DFT results

[PBEsol ΔSCF on r²SCAN+rVV10 geometries] Si(100)-(2×1), with one H on each dimer atom, Sn atom (in C6H18N3Sn; bonded to 3 N, and to Si of the surface) of the adsorbed product of the step Si-H* + Sn(NMe2)4 → Si-Sn(NMe2)3* + HNMe2, coverage 0.85 per nm² (remark: its lab check passed, but had no case like this; its calibration, in a metal, may not carry over; the product may have lower forms): Sn 3d5/2 XPS binding energy referred to the vacuum level of the surface before adsorption and calibrated to a single measured peak = 490.03 eV
[r²SCAN ΔSCF on r²SCAN+rVV10 geometries] α-cristobalite SiO2(101) with 4.9 single silanols per nm², Sn atom (in C6H18N3Sn; bonded to 3 N, and to O of the surface) of the adsorbed product of the step O-H* + Sn(NMe2)4 → O-Sn(NMe2)3* + HNMe2, coverage 0.61 per nm² (remark: its lab check passed, but had no case like this; its calibration, in a metal, may not carry over; the product may have lower forms): Sn 3d5/2 XPS binding energy referred to the vacuum level of the surface before adsorption and calibrated to a single measured peak = 492.81 eV
[r²SCAN ΔSCF on r²SCAN+rVV10 geometries] clean rutile-SnO2(110) slab, surface Sn atom (bonded to 5 O, and to Cl of the adsorbate; 1.5 Å below the adsorbate-free surface's top heavy atom; one of 2 alike) beside the adsorbed product of the step HfCl4 → HfCl3* + Cl*, θ = 0.78 nm⁻² (remark: its lab check passed, but had no case like this; its calibration, in a metal, may not carry over; the product may have lower forms): Sn 3d5/2 XPS binding energy referred to the vacuum level of the surface before adsorption and calibrated to a single measured peak = 493.51 eV